{"formula": "N_O in low-density a-InGaZnO4 (5.53 g/cm³)", "case": "where the removed O had bonds to Ga (1.86 Å), Zn (1.94 Å) and In (2.32 and 2.40 Å)", "xc": "HSE06 (relaxed in HSE06)", "remark": "a learned potential made the glass; not checked against measurements, and a related check on crystals missed; one site in one model", "(0/-) acceptor level below the conduction band [eV]": 1.12, "(0/-) acceptor level above the valence band [eV]": 1.56}